Calculated properties

MS-B86bl gives Ir1 Nb1 O9 W1 (P3) a density of states within about 0.4 eV of the Fermi level of 0.331 states/eV per atom.
r2SCAN predicts that Ti at the Ga position in chalcopyrite CuGaSe₂ (1/8 substitution) has a net spin moment of the cell of 1 μB and a largest spin moment on one atom of 0.867 μB.
r2SCAN gives a neutral La vacancy (next to 1 As, 2 Bi and 3 Te) in La6Bi2AsTe3 (P-1) (36-atom cell, from the pure elements) a formation energy of 2.75 eV.
LDA predicts that Cr1 Hf1 Si2 Ti1 (Cmmm) has a density of states within about 0.4 eV of the Fermi level of 0.581 states/eV per atom.
HSE06+D3 gives a two-dimensional crystal of As1 O3 Sb1 (P2₁/c) (1 layer thick) an electron affinity of 1.47 eV.
LDA predicts that a neutral Se vacancy (site 4 of 4) in Se1 Zn1 (R3m) (Se-rich case, periodic cell with 32 atoms) (remark: doubtful: it includes the strain energy of another functional's geometry) has a formation energy of 3.92 eV.
PBEsol+D3 gives Cd1 Mg1 Se2 Te1 Zn1 (Cmc2₁) (remark: doubtful: it includes the strain energy of another functional's geometry) a formation energy of -0.70 eV/atom.
HSE06 gives a (10-10) surface slab of Al1 B6 Hf2 (thickness ≈ 9 Å, indexed as {11-20} in the underlying hexagonal cell, Nb substituted for the outermost Hf) a calculated band gap of 0.00 eV.
rVV10 gives a neutral S vacancy (site 4 of 10) in Mo1 Nb1 S10 Ta3 (R3m) (45-atom simulation cell) a density of states within about 0.4 eV of the Fermi level of 0.520 states/eV per atom.
PBEsol gives Cd3 Se2 Te1 (C2) a mean distance from Te to its 4 nearest neighbours of 2.823 Å and a mean distance from Se to its 4 nearest neighbours of 2.669 Å.
r2SCAN+rVV10+SOC gives a neutral Y vacancy in Ag1 Ga9 Y2 (P4/mmm) (24-atom simulation cell, with respect to the elemental phases) (remark: doubtful: it includes the strain energy of another functional's geometry) a formation energy of 3.02 eV.
PBEsol predicts that Al3 Os1 U2 (P6₃/mmc) has a magnetic moment of 0.72 μB/atom.
r2SCAN+rVV10 gives a neutral Ti vacancy in O4 Pb1 Ti1 (I4₁md) (24-atom simulation cell) a largest spin moment on one atom of 0.568 μB.
HISS predicts that Zn at the Al position (next to 4 Co and 4 Ti) in Al4 Co2 Ta1 Ti1 (P4mm) (6.25% Zn-doped) has a density of states within about 0.4 eV of the Fermi level of 0.387 states/eV per atom.
LDA predicts that the (100) facet of Cu2 Ga1 Ge1 La1 (P4/nmm) (slab thickness = 8.4 Å) has a density of states within about 0.2 eV of the Fermi level of 0.794 states/eV per atom.
sX-LDA gives a (100) film of Cs3Rb2I5 (about 8 Å thick ({211} on the underlying cubic axes)) an ionization potential of 5.27 eV.
PBEsol gives the (110) facet of L10 CoNi (P4/mmm) (slab thickness = 8.6 Å) a density of states within about 0.2 eV of the Fermi level of 1.320 states/eV per atom, a spin polarisation near the Fermi level of -76.20 % and a largest spin moment on one atom of 1.945 μB.
OFR2 gives a neutral Al vacancy (site 3 of 3) in Ag1 Al5 (P4/mmm) (24-atom simulation cell) a density of states within about 0.4 eV of the Fermi level of 0.392 states/eV per atom.
HISS predicts that a sheet of Cu2MoCl6 (remark: doubtful) has a calculated widest gap near the Fermi level of 1.527 eV.
HSE12s gives Y4SbAsSe2 (P2/m) a density of states within about 0.4 eV of the Fermi level of 0.321 states/eV per atom.
PBEsol predicts that Ru8 Si1 (C2/m) (remark: doubtful: it relaxed to a cell whose proportions differ from the given one's by over 8%) has a density of states within about 0.4 eV of the Fermi level of 0.941 states/eV per atom.
optB88-vdW gives In at the Sn position in Ir2 La1 Sb1 Sn1 (Cmme) (1/6 substitution) a density of states within about 0.4 eV of the Fermi level of 0.636 states/eV per atom.
rVV10 predicts that Sb at the Hf position in Hf1 S4 V1 (P-3m1) (1/6 substitution) has a substitution energy of 4.95 eV.
PBEsol gives the (100) surface of ZrTi3N4 (I4/mmm) (8.6 Å film) a density of states within about 0.2 eV of the Fermi level of 0.490 states/eV per atom.
HISS gives Lu at the Sn position in cubic BaSnO₃ (1/8 substitution) (remark: doubtful) a net spin moment of the cell of 1 μB.
r2SCAN+rVV10 gives Ga1 O1 Sc3 (P6₃/mmc) a density of states within about 0.4 eV of the Fermi level of 0.765 states/eV per atom.
PBEsol gives neutral antisite Al on the Co sublattice (site 1 of 3) in Al2 Co5 Ir1 (Amm2) (32-atom simulation cell, with respect to the elemental phases) (remark: doubtful: the cells may differ in a second way, such as a distortion that only some of them made, so their differences needn't come from the stated change) a formation energy of -0.84 eV.
r2SCAN predicts that Cu at the Cd position in Cd3 Hg1 S4 (P-43m) (1/12 substitution) has a lattice constant a of 5.851 Å, a mean distance from the doped site to its 4 nearest neighbours of 2.305 Å and a change in volume per atom of -2.439 %.
r2SCAN gives the (100) facet of Sn2 Sr3 Zn2 (Immm) (slab thickness = 11.4 Å) a mean distance to the nearest neighbour of 2.924 Å, a distance between the film's outermost nuclei of 9.506 Å and a shortest distance between two atoms of 2.399 Å.
r2SCAN gives GaAl2PSb2 (Cm) (remark: doubtful) a hole mass (harmonic mean over directions) of 0.203 m_e.
r2SCAN gives O4 W1 Zn2 (C2/c) a formation energy of -1.76 eV/atom.
r2SCAN gives Ge at the Sb position (site 3 of 3) in Al8 As5 Sb3 (P1) (1/6 substitution) (remark: doubtful) a substitution energy of 0.92 eV.